| Crystal | Space group | System | Theory | Remark | Result |
|---|---|---|---|---|---|
| Ag3PS4 | Pmn2_1, no. 31 | +1.5% (001) biaxial strain, out-of-plane dimension fixed | HSE06 | without LO-TO splitting | highest optical phonon frequency at Γ 539 cm⁻¹ |
| CdSr2AsSb | Cmc2_1, no. 36 | biaxially strained by +0.5% in the (010) plane | DD-r2SCANH | - | calculated minimum direct band gap 1.167 eV |
| BiCdRbBr3Cl3 | P1, no. 1 | - | HSE06 | - | formation energy per atom -1.29 eV per atom |
| Zn2CdS2Te | P3m1, no. 156 | - | r2SCAN | - | a-axis lattice constant 4.103 Å; lattice parameter c 10.06 Å; crystal density 4.923 g cm⁻³; mean nearest-neighbour distance 2.442 Å |